Within DFT-PBEsol, the CaF2(010) surface [No. 26] (d_slab = 8.3 Å) is found to have an EA of 2.0 eV.

A slab cut parallel to the (11-20) plane of AlBN2 (film thickness ~7 Å) was studied in HSE06@PBE, where its calculated lowest direct band-gap energy E_dir equals 3.676 eV.

A neutral vacant Si site (next to 2 Mo, 5 Si and 3 W) in WMo2Si6 [No. 21] (36-atom cell, μ_i = μ_i(pure element)) was studied in PET-MAD-S 1.6 (machine-learned potential), where its E_form equals 0.6 eV.

the MnVC2(11-20) surface [No. 187] (d_slab = 6.7 Å) was studied in DFT-PBEsol (remark: doubtful), where its surface energy γ equals 3.4 J/m2.